DFT results

When a neutral single vacancy (VFe) (14-fold site) in A15 Fe (32-atom cell) is calculated with r2SCAN+rVV10, the DOS near E<sub>F</sub> (about ±0.4 eV) is 0.646 states/eV per atom, the spin polarization ratio near the Fermi energy is -60.75 %, the M<sub>tot</sub> per cell is 84.32 Bohr magnetons and the max. atomic spin moment m<sub>s</sub> is 2.987 Bohr magnetons.

When chlorine substituting for sulfur (ClS) in Sn<sub>3</sub>HfS<sub>2</sub>Se<sub>6</sub> (P2/m, no. 10) (1 in 4) is calculated with LDA (remark: doubtful: it includes the strain energy of another functional's geometry), the energy of substitution is -0.87 eV.

As measured, undoped Na2ZnSn2S6 (orthorhombic, Fdd2) has a band gap of 2.71 eV. We ran HSE06 on Sb substituting for Sn in Na2ZnSn2S6 (Fdd2) (1 in 8) (remark: doubtful) and found that its calculated widest gap in the density of states around E<sub>F</sub> is 0.908 eV, its M<sub>tot</sub> per cell is 0.000 Bohr magnetons and its max. atomic spin moment m<sub>s</sub> is 0.000 Bohr magnetons.

When Mg<sub>6</sub>PSe<sub>5</sub> (R3m, no. 160) (far pair) is calculated with PBEsol, the M<sub>tot</sub> per cell is 2 Bohr magnetons, the max. atomic spin moment m<sub>s</sub> is 0.423 Bohr magnetons and the pair interaction energy (negative = attractive) is -0.049 eV.

We ran HSE06 on the neutral potassium self-interstitial (K<sub>i</sub>) in SnCdK<sub>2</sub>S<sub>4</sub> (C2, no. 5) (32-atom cell, from the pure elements) and found that its formation energy is 0.31 eV.

We ran HSE06+D3(BJ) on a freestanding sheet of GeSeTe (Pmm2, no. 25) (2 layers) (remark: doubtful) and found that its WF is 4.65 eV.

When a neutral lead antisite on the tellurium site (PbTe) (next to 6 Pb) in ZnSnPb<sub>4</sub>Te<sub>6</sub> (P1, no. 1) (36-atom cell, from the pure elements) is calculated with r2SCAN (remark: doubtful: it includes the strain energy of another functional's geometry), the formation energy is 2.31 eV.

We ran SevenNet-l3i5 (machine-learned potential) on Au substituting for Cu in TiCuAl (I4mm) (1 in 9) and found that its energy of substitution is -0.27 eV.

When GaInRh<sub>4</sub>La<sub>4</sub> (C2/m, no. 12) is calculated with PBEsol, the formation energy from the elements is -0.72 eV atom⁻¹.

When a slab model of the (001) surface of In<sub>2</sub>Mg<sub>2</sub>Ca<sub>3</sub> (about 10 Å thick (on the ordered crystal's own axes), with Ba for the outermost Ca) is calculated with r2SCAN, the DOS near E<sub>F</sub> (about ±0.2 eV) is 0.642 states/eV per atom.

We ran r2SCAN+D3(BJ)-ATM on carbon substituting for nitrogen (CN) in Ti<sub>2</sub>N (P-3m1, no. 164) (1 in 9) and found that its DOS near E<sub>F</sub> (about ±0.4 eV) is 0.758 states/eV per atom.

We ran GAM on iron substituting for ruthenium (FeRu) in IrRu<sub>3</sub> (P6<sub>3</sub>/mmc, no. 194) (1 in 18) and found that its DOS near E<sub>F</sub> (about ±0.4 eV) is 0.926 states/eV per atom, its spin polarization ratio near the Fermi energy is 2.49 %, its M<sub>tot</sub> per cell is 2.744 Bohr magnetons and its max. atomic spin moment m<sub>s</sub> is 2.910 Bohr magnetons.

When InPt<sub>5</sub>(0 1 0) (Cmmm, no. 65) (17.9 Å film) is calculated with r2SCAN, the DOS near E<sub>F</sub> (about ±0.2 eV) is 0.878 states/eV per atom.

We ran HSE06 on the (11-20) surface of CsIF6 (R-3) (12.2 Å film) and found that its calculated direct band gap is 5.451 eV.

We ran PBEsol on Ta2MnFe (Fm-3m) and found that its volume is 13.9 Å³/atom.

We ran HISS on GaZn<sub>8</sub>Ag<sub>2</sub>(0 0 1) (C2/m, no. 12) (6.3 Å film) (remark: doubtful: the k-mesh, or the interpolation on it, may be too coarse) and found that its WF is 4.35 eV.

We ran HSE06 on the (110) surface of NbWO4 (I41md) (9.8 Å film) and found that its ionization potential (IP) is 5.15 eV.

We ran HSE06 on Ga substituting for Al in CrFe2AlB4 (Pmmm) (1 in 4) (remark: doubtful: it includes the strain energy of another functional's geometry) and found that its energy of substitution is 0.81 eV.

We ran r2SCAN on infinite-layer CuSrO<sub>2</sub> (P4/mmm, no. 123) and found that its volume is 13.2 Å³/atom.

When tungsten substituting for magnesium (W<sub>Mg</sub>) (site 1 of 2) in V<sub>2</sub>Mg<sub>3</sub>O<sub>8</sub> (Cmce, no. 64) (1 in 6) is calculated with r2SCAN, the energy of substitution is 4.48 eV.

We ran r2SCAN+D3(BJ) on calcium substituting for lanthanum (CaLa) (4-fold site) in NbLa<sub>3</sub>O<sub>7</sub> (Cmcm, no. 63) (8.33% Ca) and found that its M<sub>tot</sub> per cell is 1 Bohr magnetons and its max. atomic spin moment m<sub>s</sub> is 0.118 Bohr magnetons.

We ran PBEsol on the (010) surface of Ru3CoNi2 (Cm) (6.5 Å film) and found that its mean nearest-neighbour distance is 2.444 angstrom, its geometric slab thickness excluding atomic radii is 5.030 angstrom and its closest atom–atom distance is 2.388 angstrom.

We ran PBEsol on the (001) surface of UPt (Cmcm) (7.9 Å film) and found that its DOS near E<sub>F</sub> (about ±0.2 eV) is 2.523 states/eV per atom, its spin polarization ratio near the Fermi energy is 50.02 % and its max. atomic spin moment m<sub>s</sub> is 1.655 Bohr magnetons.

When the (010) surface of Al5P3As2 (Cm) (7.8 Å film) is calculated with PBEsol+D3(BJ), the E<sub>vac</sub> − E<sub>CBM</sub> is 4.37 eV.